Simulation summary

Task: estimate the r2SCAN+rVV10 result for K2NbI8 in C2/m.
Answer: plasma frequency 2.16 eV, rms Fermi velocity 6.58 ×10⁵ m/s, resistivity times mean free path 106 ×10⁻¹⁶ Ω m², lowest plasma frequency 0.09 eV, highest plasma frequency 3.74 eV and resistivity times mean free path along best axis 35.6 ×10⁻¹⁶ Ω m²

Task: estimate the r2SCAN+rVV10 result for monoclinic rhodium iridium telluride (RhIrTe4) in P2/m, #10.
Answer: plasma frequency 4.78 eV, rms Fermi velocity 6.26 ×10⁵ m/s, resistivity times mean free path 14.4 ×10⁻¹⁶ Ω m², lowest plasma frequency 3.83 eV, highest plasma frequency 5.24 eV and resistivity times mean free path along best axis 12.2 ×10⁻¹⁶ Ω m²